Calculated properties

DFT-HSE06 run on AcIn2PuTe4 (P2/m) finished: computed least direct gap = 0.96 eV
DFT-r2SCAN run on Ba2 Bi1 Ge1 Pd6 (C2/m) finished: nearest neighbours (Pd–Ge) = 2.47 Å, nearest neighbours (Pd–Bi) = 2.73 Å, nearest neighbours (Ba–Pd) = 3.24 Å
r²SCAN+U run on Cr1 F4 Ga1 (C2/c) finished: energy of formation = -2.58 eV per atom
DFT-r2SCAN run on Ge1 P3 Rh6 Sc1 (P-6) finished: energy of formation = -0.91 eV per atom
DFT-r2SCAN run on Ag2 Ca2 In1 (P4/mbm) finished: width of hyperbolic range = 0.00 eV, mean interband ε2 from 800 to 2500 nm = 31
r²SCAN+rVV10 run on Tl2TeS3 (Pnma) finished: hole mass (along a) = 0.52 m_e, hole mass (along b) = 0.58 m_e, hole mass (along c) = 2.3 m_e
DFT-r2SCAN run on Al3 Au1 Hf2 (R-3m) finished: magnetisation = 0.074 T, spin polarisation at Fermi level = 2 %
r²SCAN+U run on Ac1 Mn3 O12 Ra4 (R-3m) finished: energy of formation = -2.58 eV per atom
DFT-r2SCAN run on Ge2 Rh1 Sr1 Zn1 (I-4m2) finished: quadrupole coupling size (Zn) = 2.09 MHz, highest NQR line (Zn) = 0.626 MHz, field gradient Vzz (Ge) = 7.64 ×10²¹ V/m², field gradient's asymmetry (Ge) = 0.62, quadrupole coupling size (Ge) = 36.2 MHz, highest NQR line (Ge) = 5.84 MHz
DFT-r2SCAN run on Ga3 Tb1 (Pm-3m) finished: elastic constant (C11) = 132 GPa, elastic constant (C12) = 45.2 GPa, elastic constant (C44) = 42.0 GPa
r²SCAN+rVV10 run on K2 S3 Tl2 (C2/m) finished: band centre from the valence band top (filled shells, S 3p) = -2.15 eV
DFT-r2SCAN run on Fe1 Rh1 Se2 (P-4m2) finished: Curie Weiss temperature = -1490 K